r2SCAN + Landauer transport run on Si at the symmetric Σ9 (221)[1-10] tilt GB in Ir (fcc), interstitial occupancy, solute areal density of 4.51×10¹⁴ cm⁻² (remark: this method missed its lab check on pure metals' clean boundaries; may not be converged) finished: change in specific resistance relative to the clean grain boundary = 0.065 fΩ m², RA = 0.700 fΩ m², mean reflection coefficient for electrons = 57.8 %, G/A (Landauer) = 0.8257 ×10¹⁵ S/m²